Simulation summary

gaseous Zn(dmae)2, name: bis(2-dimethylaminoethoxo)zinc; PBE0-D3(BJ)//ωB97X-D3(BJ) (remark: not checked against measurements; the ion is at best metastable; a dipole-bound anion wouldn't show in this basis); adiabatic electron affinity: -0.44 eV
gaseous Te(OSiMe3), name: (trimethylsiloxo)tellurium; ωB97M-V//ωB97X-D3(BJ) (remark: not checked against measurements); adiabatic electron affinity: 2.00 eV
gaseous CF3OCH3, name: methyl trifluoromethyl ether; CCSD(T)//ωB97X-D3(BJ) (remark: not checked against measurements); adiabatic electron affinity (the anion is in loosely held pieces): 0.50 eV; anion vertical detachment energy (the anion is in loosely held pieces): 5.66 eV
gaseous TiCl2(SMe), name: dichloro(methanethiolato)titanium; ωB97M-V//ωB97X-D3(BJ) (remark: not checked against measurements); adiabatic electron affinity: 1.98 eV
gaseous AlF3(OMe2), name: (dimethyl ether)trifluoroaluminium; PBE0-D3(BJ)//ωB97X-D3(BJ) (remark: not checked against measurements; the ion is at best metastable; a dipole-bound anion wouldn't show in this basis); adiabatic electron affinity (the anion is in loosely held pieces): -0.17 eV
gaseous AlMe(acac), name: (acetylacetonato)(methyl)aluminium; r2SCAN-D4//ωB97X-D3(BJ) (remark: not checked against measurements; a ground state's spin is unsure); adiabatic electron affinity: 0.89 eV; anion vertical detachment energy: 1.14 eV
gaseous CF3CF2CF2CF2CF2CF2; ωB97M-V//ωB97X-D3(BJ) (remark: not checked against measurements); adiabatic electron affinity: 2.18 eV
gaseous triaz, name: the neutral radical of the 1,3-diisopropyltriazenido ligand; r2SCAN-D4//ωB97X-D3(BJ) (remark: this method's mean absolute error is over its lab check's limit); adiabatic electron affinity: 1.66 eV
gaseous Cu(acac)(CO), name: (acetylacetonato)(carbonyl)copper; PBE0-D3(BJ)//ωB97X-D3(BJ) (remark: not checked against measurements; the ion is at best metastable); adiabatic electron affinity: 0.07 eV; anion vertical detachment energy: 0.51 eV
gaseous TiEtCl, name: chloro(ethyl)titanium; B2GP-PLYP-D3(BJ)//ωB97X-D3(BJ) (remark: not checked against measurements; a ground state's spin is unsure); adiabatic electron affinity (the anion is rearranged): 0.60 eV; anion vertical detachment energy (the anion is rearranged): 0.81 eV
gaseous SiH3(NSi2H6), name: trisilylamine (TSA); PBE0-D3(BJ)//ωB97X-D3(BJ) (remark: not checked against measurements; the ion is at best metastable); adiabatic electron affinity: -0.54 eV; anion vertical detachment energy: 1.14 eV
gaseous Hf(OMe)4(PH3), name: tetramethoxo(phosphine)hafnium; ωB97M-V//ωB97X-D3(BJ) (remark: not checked against measurements; the ion is at best metastable); adiabatic electron affinity: -0.53 eV; anion vertical detachment energy: 0.74 eV